First-principles data

| crystal | symmetry | system | functional | remark | result |
|---|---|---|---|---|---|
| F-covered Ge(100) at 3.1 F atoms/nm², starting from the clean p(2×2) buckled-dimer surface | - | removal of one surface atom as GeF2(g), surface unit cell of 1.28 nm² | rev-vdW-DF2//r2SCAN+rVV10 | not checked against measurements; an upper bound | removal energy at the easiest site found, with any ligands taken from the surface 2.19 eV |
| gaseous Mo(C2H4)⁻ | - | anion of: (ethylene)molybdenum | ωB97M-V//ωB97X-D3(BJ) | a ground state's spin is unsure; spin-contaminated | multiplicity of the electronic ground state 4 |
| amorphous phase of InGaZnO4 (270 K/ps quench) | - | Zn atom (bonded to 4 O; 1.67 Å from the defect) at an O vacancy (charge 0; the missing O was bonded to 1 In, 1 Ga and 2 Zn; nearest metals Zn at 1.7 Å, Zn at 1.7 Å, Ga at 1.7 Å, In at 2.4 Å and In at 3.4 Å) | LAK on r2SCAN geometries | such values missed their lab check; a learned potential made the glass; includes a lasting rearrangement of the glass | ⁶⁷Zn C_Q -21.2 MHz |
| the aqueous cleavage of the Si-Si bond of Si(AsH2)(SiH3)(OH)-SiH3 (a cluster model of silicon with arsenic) by water | - | 3 further explicit waters, in pure water, direct path with no adduct | LC-ωPBE-D3(BJ)/SMD//B3LYP-D4 | this method missed its lab check; in ωB97M-V/SMD it lies below a neighboring minimum, so is no barrier from that side | relative Gibbs energy of TS2 (3 H transfers, 25 °C, separated reactants = 0) 101.3 kJ mol⁻¹ |
| ruthenium metal | P6_3/mmc | N interstitial at a prismatic ⟨a⟩ edge dislocation, b = 1/3⟨11-20⟩, line direction [0001], slip plane (1-100), one defect per 8.5 Å of dislocation line | RPBE on PBEsol geometries | the same calculation in r2SCAN missed its lab check in other metals | binding energy to the dislocation (positive = attractive) 1.90 eV |
| SiCl2N(CH3)2* → SiClN(CH3)2* + Cl* on Si-terminated TiSi(210) (b < c < a) | - | - | optB88-vdW//rev-vdW-DF2 | the same calculation in rev-vdW-DF2 missed its lab check | activation energy (Ea) relative to the adsorbed reactant state 0.02 eV |
| gas-phase reaction HCOOH → H2O + CO | - | - | RPBE//PBE0-D3(BJ) | not checked against measurements | enthalpy of reaction at 298 K 43.7 kJ mol⁻¹ |
| BLuNi4 | P6/mmm | - | r2SCAN+SOC | not checked against measurements | total Fermi surface area, summed over both spins 20.3 Å⁻²; average Fermi velocity 4.34 ×10⁵ m/s; density of states at the Fermi level 0.375 states/(eV atom) |
| Zr3AlN | Cmcm | r2SCAN structure, axes a < c < b | GGA-PBEsol | - | a-axis ρ₀λ figure of merit in the constant-mean-free-path approximation 8.59 ×10⁻¹⁶ Ω m²; ρ₀λ product along b (constant mean free path approximation) 46.7 ×10⁻¹⁶ Ω m²; product of bulk resistivity and electron mean free path for current along c, with constant mean free path 17.5 ×10⁻¹⁶ Ω m²; ρλ product (constant mean free path, from the direction-averaged conductivity) 15.4 ×10⁻¹⁶ Ω m² |
| Cu2O | Pn-3m | interstitial H next to interstitial H, charge 0, atom: Cu with 1 H at 1.56 Å, 1 O at 1.86 Å and 1 Cu at 2.44 Å, 1.6 Å from the defect | r²SCAN | - | ground-state Bader charge of Cu 0.34 e; Bader charge difference Δq of Cu (defective minus pristine crystal) -0.21 e |
| Si(100)-(2×1), with one H on each dimer atom | - | surface Si atom (bonded to H and 2 Si, and to O of the adsorbate; level with the adsorbate-free surface's top heavy atom) beside reacted SOCl2 (split into ClOS (on Si) and Cl (on Si)), coverage 0.85 per nm² | r2SCAN+rVV10 | other products may be lower | bond distance R(Si–H) 1.49 Å; shortest Si-Si bond distance 2.33 Å; largest bond length d(Si–Si) 2.35 Å; length of the Si-O bond to the adsorbed species 1.69 Å |
| gaseous Ir(EtCp) | - | name: (ethylcyclopentadienyl)iridium | ωB97M-V//ωB97X-D3(BJ) | - | proportion of Ir 5d character in the vertically ionised molecular orbital 43 %; proportion of C 2p character in the vertically ionised molecular orbital 38 %; proportion of Ir 6s character in the vertically ionised molecular orbital 13 %; share of the vertical-ionization hole orbital not accounted for by the isolated atoms' occupied shells 5 %; rms radius of the orbital vacated by ionization without geometry relaxation 1.9 Å |
| vacuum-separated HfO2 (011) slab containing 8 cation planes and constructed from the antipolar orthorhombic structure (space group Pbca) | - | Miller indices referred to a 10.0 × 5.2 × 5.0 Å cell, 3 H2O adsorbed per 72 Å² surface cell on each side | r2SCAN+rVV10 | not checked against measurements | cation-plane spacing d(1–2), numbered from the outermost plane, mean of top and bottom 1.736 Å; cation-plane spacing d(2–3), numbered from the outermost plane, mean of top and bottom 1.853 Å; cation-plane spacing d(3–4), numbered from the outermost plane, mean of top and bottom 1.798 Å; cation-plane spacing d(4–5), numbered from the outermost plane, mean of top and bottom 1.825 Å |
| a-InGaZnO (In:Ga:Zn = 3:1:2) | - | O atom (bonded to 2 In, 1 Ga and 1 Zn; 2.79 Å from the defect) at interstitial H (charge -1; as H on metal; nearest metals In at 1.8 Å, In at 2.1 Å, Zn at 2.6 Å, Ga at 3.1 Å and In at 3.2 Å) | HSE06 on r2SCAN geometries | such values missed their lab check; a learned potential made the glass; usually not the lowest form at this charge | ¹⁷O quadrupole coupling C_Q (eQV_zz/h) -2.30 MHz |
| dissociation of gas-phase BH(NH3) on electron capture into neutral H and a loose fragment complex of overall formula B(NH3)⁻ | - | - | ωB97M-V//ωB97X-D3(BJ) | not checked against measurements; a ground state's spin is unsure | thermochemical threshold at 0 K -0.08 eV |
| organosilicate glass (SiCOH) with one methyl group to each Si (modelled as Si22C22O33H66) | - | one Ne atom, at one cell's bottleneck, centred 1.57 Å from the nearest atom of the undisturbed glass, closest contact Ne to H 2.44 Å, at the transition state | r2SCAN+rVV10 | the glass is a bond-switching model; what the saddle joins is unconfirmed; the barrier is only a lower bound for its path; one of the path's saddles is unconfirmed, so the barrier may be too low | largest harmonic wavenumber of the guest species with the host immobilized 120 cm⁻¹; harmonic vibrational frequency of the guest's 2nd highest mode with the glass atoms frozen 90 cm⁻¹ |
| Si on C's site near the interface of SiO2 on 4H-SiC(11-20) | - | 6.8 Å into the 4H-SiC from interface 2, at a site bonded to 4 Si | HISS | one site in one model; the same calculation in HSE06 missed its lab check | U_eff (q = +1) 0.49 eV |
| Si3Ge (P-4m2) doped with 7.5×10²⁰ cm⁻³ phosphorus (2.08% of the Si sites) | - | ordered alloy, periodic array of neutral dopants, site beside 4 Si, at the undoped r2SCAN lattice, site symmetry -42m, no spin-orbit coupling | r²SCAN | not checked against measurements; another form is close in energy, and other methods may prefer it | ratio of free-electron concentration to dopant concentration 1 |
| gaseous TaFCl3⁻ | - | singlet, anion of: trichlorofluorotantalum | ωB97X-D3(BJ) | - | zero-point energy EZP 0.136 eV; lowest vibrational frequency in the harmonic approximation 32 cm⁻¹; harmonic wavenumber of the highest-frequency mode 614 cm⁻¹ |
| a-InGaZnO (In:Ga:Zn = 1:2:1) | - | Ga atom (bonded to 4 O; 3.06 Å from the defect) at interstitial H (charge -1; as H on metal; nearest metals Ga at 1.6 Å, Zn at 2.1 Å, Ga at 2.7 Å, Ga at 3.1 Å and Ga at 3.2 Å) | HSE06 on r2SCAN geometries | such values missed their lab check; a learned potential made the glass; usually not the lowest form at this charge; includes a lasting rearrangement of the glass; the sign means little, as η is near 1 | ⁷¹Ga NMR quadrupolar coupling parameter C_Q -13.9 MHz |
| AlH(CH3)2 + SiH2I2 → AlH(CH3)I + SiH2ICH3 (gas-phase ligand exchange) | - | - | ωB97M-V//ωB97X-D3(BJ) | not checked against measurements | ΔH_rxn at 298 K -85.8 kJ mol⁻¹; ΔrG(100 °C, 1 bar) -87.6 kJ mol⁻¹; ΔrG(200 °C, 1 bar) -88.6 kJ mol⁻¹; ΔrG(300 °C, 1 bar) -89.6 kJ mol⁻¹; ΔrG(400 °C, 1 bar) -90.7 kJ mol⁻¹ |
| 1-dimethylamino-2-methyl-2-propanol adsorbed on hydroxylated α-Al2O3(0001), with 15.3 bridging OH per nm² | - | coverage 0.73 × 10¹⁴ cm⁻², molecular state | r2SCAN+rVV10 | - | Bader charge on the adsorbate (net, positive for electron loss) -0.01 e; E_vac(after adsorption) − E_vac(before adsorption) -0.06 eV |
| Zn at the Σ5 (210)[001] symmetric tilt grain boundary in fcc Ir | - | substituting for Ir, 3.03 solute atoms per nm² | LAK + Landauer transport | the same calculation in r2SCAN missed its lab check on pure metals' clean boundaries; may not be converged | increase in resistance-area product over the clean boundary 0.346 fΩ m²; area-normalized resistance 0.831 fΩ m²; average reflection probability R 62.6 %; conductance per area from the Landauer formula 0.7541 ×10¹⁵ S/m² |
| gaseous CrO2 | - | name: chromium dioxide | B2GP-PLYP-D3(BJ)//ωB97X-D3(BJ) | not checked against measurements; the double hybrid and the other functionals disagree; spin-contaminated | ionization energy without geometry relaxation 11.69 eV |
| HfF4 on clean Mo(110) | - | coverage 0.89 × 10¹⁴ cm⁻², molecular state | r2SCAN+rVV10 | - | shortest Hf-Mo bond length between adsorbate and surface 2.80 Å; shortest F-Mo bond length between adsorbate and surface 2.17 Å; maximum adsorption-induced Hf–F bond length change 0.157 Å |
| amorphous In-Ga-O with In:Ga = 1:1 | - | In atom (bonded to 5 O; 3.45 Å from the defect) at an O vacancy holding one H (charge -1; as H on metal; the missing O was bonded to 1 In and 2 Ga; nearest metals Ga at 1.9 Å, Ga at 2.0 Å, In at 2.2 Å, In at 3.1 Å and Ga at 3.2 Å) | HSE06 on r2SCAN geometries | such values missed their lab check, which had only other elements; a learned potential made the glass; it may ionize in a larger cell; metals trap two of the electrons, and in HSE06 such forms are almost never as stable as charge +1 | ¹¹⁵In quadrupolar coupling constant C_Q -270 MHz |
| K in place of Ba at the 180° domain wall on (100) in tetragonal BaTiO3 | - | with a and b clamped to SrTiO3, charge -1, defect at (0, 0, 0) of the non-polar parent's cell, one defect per 65 Å² of wall | PBEsol on r2SCAN+rVV10 geometries | not checked against measurements; uncorrected for its images' field, which can attract the wall | defect–wall interaction energy, with attraction counted as positive 0.002 eV; absolute domain-to-domain energy difference of the defect 0.000 eV |
| O vacancy capturing one H in amorphous In-Zn-O (In:Zn = 1:2) | - | q = -1, H–Zn = 1.76 Å, H–In = 1.91 Å, nearest O at 2.54 Å from H | r²SCAN | a learned potential made the glass; this method's wavenumbers just missed their lab check | harmonic ν_max of H 1226 cm⁻¹; QB(H) -0.48 e |
| aqueous conversion of [WO2Cl(OH)2(H2O)]⁻ (distorted octahedral, singlet) to [WO2Cl(OH)2]⁻ (square pyramidal, singlet) | - | balancing H2O in the liquid state | PBE0-D3(BJ)/SMD//B3LYP-D4 with no outer waters | not checked against measurements | standard Gibbs energy change (ΔG°, 25 °C) -3.2 kJ mol⁻¹ |
| isolated neutral H–V diatomic system | - | lowest state identified, spin-unrestricted SCF | scalar-relativistic r2SCAN | - | ⟨S²⟩ at 0.05 Å 12; ⟨S²⟩ at 0.07 Å 12; ⟨S²⟩ at 0.1 Å 12; ⟨S²⟩ at 0.125 Å 12; ⟨S²⟩ at 0.15 Å 12; ⟨S²⟩ at 0.2 Å 6.00 |
| Al3N4Y | Cm | interstitial fluorine (F_i), ordered alloy | G0W0@r2SCAN + r2SCAN relaxation energies | a lower state may be missing; the guest may have taken a host atom's site; the host's gap may be too narrow; not converged with the cell's size; not checked against measurements | (+2/+1) thermodynamic transition level above the valence band edge 0.78 eV; (+1/−1) thermodynamic transition level above the valence band edge 1.73 eV |
| CH3C(CH3)O(ads) on Co(0001) | - | - | detailed balance with unit sticking on rev-vdW-DF2 | this method missed its lab check on binding energies | log₁₀ of the desorption rate coefficient in s⁻¹ at 200 °C 9.0; log₁₀ of the desorption rate coefficient in s⁻¹ at 300 °C 10.6; log₁₀ of the desorption rate coefficient in s⁻¹ at 400 °C 11.7 |